With ωB97X-D3(BJ), we obtain for gaseous Sr(C5Me5) (name: (pentamethylcyclopentadienyl)strontium) a Sr–C interatomic distance (central atom to ligand) of 2.722 angstrom.